Simulation summary

r2SCAN+rVV10 predicts that polar o-Hf0.5Zr0.5O2 with 12.5% of the cations replaced by Ce (Hf14Zr14Ce4O64 SQS supercell, one configuration, matched to the polar phase's (111) plane at -2% biaxial strain, own lowest-energy orientation) has an effective coordination number of Ce of 6.8, a mean interatomic distance from Ce to its bonded neighbors of 2.260 Å, an effective coordination number of Hf of 6.7, a mean interatomic distance from Hf to its bonded neighbors of 2.123 Å, an effective coordination number of Zr of 6.7 and a mean interatomic distance from Zr to its bonded neighbors of 2.136 Å.

r2SCAN+rVV10 gives the polar Pca2₁ phase of Hf0.5Zr0.5O2 with 3.12 cat.% Si and 3.12 cat.% Ce (cell and ions relaxed to zero stress, single Hf15Zr15SiCeO64 SQS cell) an effective coordination number of Ce of 6.7, a mean interatomic distance from Ce to its bonded neighbors of 2.263 Å, an effective coordination number of O of 3.3 and a mean interatomic distance from O to its bonded neighbors of 2.115 Å.